Computed values

Formula	System	Theory	Remark	Result
a-InGaZnO (In:Ga:Zn = 1:3:2)	O atom (bonded to 1 Ga and 2 Zn at 1.85 to 1.93 Å), melt-quench model no. 2, without defects	r2SCAN	such values missed their lab check; a learned potential made the glass	nuclear quadrupole coupling constant C_Q of ¹⁷O 4.13 MHz; asymmetry ηQ of the quadrupole coupling tensor 0.86
amorphous Ga2O3	O atom (bonded to 3 Ga at 1.84 to 1.91 Å), melt-quench model no. 4, without defects	r2SCAN with semicore states	such values missed their lab check; a learned potential made the glass	nuclear quadrupole coupling constant C_Q of ¹⁷O 7.21 MHz
a-InGaZnO (In:Ga:Zn = 4:1:1)	O atom (bonded to 2 In and 1 Ga; 3.43 Å from the defect) at an O vacancy (charge +2; the missing O was bonded to 2 In and 1 Ga; nearest metals In at 2.1 Å, In at 2.2 Å, Ga at 2.2 Å, In at 3.2 Å and In at 3.9 Å)	r2SCAN	such values missed their lab check; a learned potential made the glass	nuclear quadrupole coupling constant C_Q of ¹⁷O 4.50 MHz; asymmetry ηQ of the quadrupole coupling tensor 0.67
InGaZnO4 in a low-density amorphous state at 4.75 g/cm³	O atom (neighbours Ga at 1.82 Å (which has 3 O), Zn at 1.94 Å (4 O), In at 2.07 Å (5 O); 2.84 Å from the defect) at an O vacancy (charge 0; the missing O was bonded to 2 In and 1 Ga; nearest metals In at 1.7 Å, Ga at 1.7 Å, In at 1.8 Å, Zn at 3.4 Å and In at 3.8 Å)	r2SCAN	such values missed their lab check; a learned potential made the glass	nuclear quadrupole coupling constant C_Q of ¹⁷O 4.78 MHz; asymmetry ηQ of the quadrupole coupling tensor 0.81
Ga-Zn-O in the amorphous phase (Ga:Zn at. ratio 1:2)	O atom (bonded to 1 Ga and 2 Zn; 3.70 Å from the defect) at an O vacancy holding one H (charge -1; as H on metal; the missing O was bonded to 2 Ga and 1 Zn; nearest metals Zn at 1.6 Å, Ga at 1.8 Å, Zn at 3.0 Å, Ga at 3.2 Å and Zn at 3.3 Å)	LAK on r2SCAN geometries	such values missed their lab check; a learned potential made the glass; metals trap two of the electrons, and in HSE06 such forms are almost never as stable as charge +1	nuclear quadrupole coupling constant C_Q of ¹⁷O 4.72 MHz
a-InGaZnO (In:Ga:Zn = 1:1:4)	O atom (bonded to 4 Zn at 1.90 to 2.01 Å), melt-quench model no. 3, without defects	r2SCAN	such values missed their lab check; a learned potential made the glass	nuclear quadrupole coupling constant C_Q of ¹⁷O -1.38 MHz; asymmetry ηQ of the quadrupole coupling tensor 0.67
In-Zn-O in the amorphous phase (In:Zn at. ratio 1:3)	O atom (bonded to 4 Zn at 1.94 to 2.08 Å), melt-quench model no. 3, without defects	r2SCAN with semicore states	such values missed their lab check; a learned potential made the glass	nuclear quadrupole coupling constant C_Q of ¹⁷O 3.34 MHz
amorphous In2O3	O atom (bonded to 4 In; 2.90 Å from the defect) at interstitial H (charge +1; as a hydroxyl; nearest metals In at 2.5 Å, In at 2.6 Å, In at 2.7 Å, In at 2.8 Å and In at 3.0 Å)	HSE06 on r2SCAN geometries	such values missed their lab check; a learned potential made the glass	nuclear quadrupole coupling constant C_Q of ¹⁷O 2.39 MHz
a-InGaZnO (In:Ga:Zn = 10:1:1)	O atom (bonded to 3 In; 3.59 Å from the defect) at an O vacancy (charge 0; the missing O was bonded to 3 In; nearest metals In at 1.3 Å, In at 1.9 Å, In at 2.5 Å, In at 3.6 Å and In at 3.6 Å)	HSE06 on r2SCAN geometries	such values missed their lab check; a learned potential made the glass; includes a lasting rearrangement of the glass	nuclear quadrupole coupling constant C_Q of ¹⁷O 5.02 MHz
Ga-Zn-O in the amorphous phase (Ga:Zn at. ratio 1:1)	O atom (bonded to 2 Ga and 1 Zn at 1.83 to 2.00 Å) (the lower in coupling of 2 such), melt-quench model no. 1, without defects	LAK on r2SCAN geometries	such values missed their lab check; a learned potential made the glass	nuclear quadrupole coupling constant C_Q of ¹⁷O 4.80 MHz
amorphous In-Ga-Zn oxide (In:Ga:Zn = 3:1:1)	O atom (bonded to 2 In, 1 Ga and 1 Zn; 2.91 Å from the defect) at an O vacancy holding one H (charge -1; as H on metal; the missing O was bonded to 2 In and 2 Zn; nearest metals Zn at 2.0 Å, In at 2.3 Å, In at 2.4 Å, Ga at 2.5 Å and Zn at 2.6 Å)	LAK on r2SCAN geometries	such values missed their lab check; a learned potential made the glass; it may ionize in a larger cell; metals trap two of the electrons, and in HSE06 such forms are almost never as stable as charge +1	nuclear quadrupole coupling constant C_Q of ¹⁷O -2.53 MHz
a-InGaZnO (In:Ga:Zn = 2:1:1)	O atom (bonded to 2 In, 1 Ga and 1 Zn; 3.26 Å from the defect) at interstitial H (charge -1; as H on metal; nearest metals Zn at 1.7 Å, In at 1.9 Å, In at 2.6 Å, Zn at 2.7 Å and In at 3.0 Å)	HSE06 on r2SCAN geometries	such values missed their lab check; a learned potential made the glass; usually not the lowest form at this charge; the sign means little, as η is near 1	nuclear quadrupole coupling constant C_Q of ¹⁷O -0.60 MHz
a-InGaZnO (In:Ga:Zn = 3:1:2)	O atom (bonded to 3 In and 1 Zn; 2.95 Å from the defect) at an O vacancy (charge +2; the missing O was bonded to 2 In and 2 Zn; nearest metals Zn at 1.9 Å, In at 2.2 Å, In at 2.3 Å, Zn at 2.5 Å and In at 3.6 Å)	HSE06 on r2SCAN geometries	such values missed their lab check; a learned potential made the glass	nuclear quadrupole coupling constant C_Q of ¹⁷O 3.45 MHz
In-Zn-O in the amorphous phase (In:Zn at. ratio 2:1)	O atom (bonded to 3 In and 1 Zn; to 2 In and 1 Zn without the defect; 3.61 Å from the defect) at interstitial H (charge -1; as a hydroxyl; nearest metals In at 2.5 Å, Zn at 2.6 Å, In at 2.7 Å, In at 2.9 Å and In at 2.9 Å)	LAK on r2SCAN geometries	such values missed their lab check; a learned potential made the glass; it may ionize in a larger cell; metals trap two of the electrons, and in HSE06 such forms are almost never as stable as charge +1; includes a lasting rearrangement of the glass	nuclear quadrupole coupling constant C_Q of ¹⁷O -2.43 MHz
a-InGaZnO (In:Ga:Zn = 1:1:2)	O atom (bonded to 2 In and 2 Zn; 3.57 Å from the defect) at an O vacancy holding one H (charge +1; as H on metal; the missing O was bonded to 2 In and 2 Zn; nearest metals Zn at 1.8 Å, In at 2.1 Å, In at 2.3 Å, Zn at 2.5 Å and In at 3.1 Å)	r2SCAN	such values missed their lab check; a learned potential made the glass	nuclear quadrupole coupling constant C_Q of ¹⁷O -1.73 MHz; asymmetry ηQ of the quadrupole coupling tensor 0.30
a-InGaZnO (In:Ga:Zn = 1:2:1)	O atom (of a hydroxyl; neighbours Zn at 1.91 Å (which has 5 O), Ga at 2.02 Å (5 O); H at 0.967 Å; 0.97 Å from the defect) at interstitial H (charge -1; as a hydroxyl; nearest metals Zn at 2.3 Å, Ga at 2.4 Å, Zn at 2.9 Å, In at 2.9 Å and Ga at 3.0 Å)	r2SCAN	such values missed their lab check; a learned potential made the glass; metals trap two of the electrons, and in HSE06 such forms are almost never as stable as charge +1; includes a lasting rearrangement of the glass	nuclear quadrupole coupling constant C_Q of ¹⁷O -7.23 MHz; asymmetry ηQ of the quadrupole coupling tensor 0.59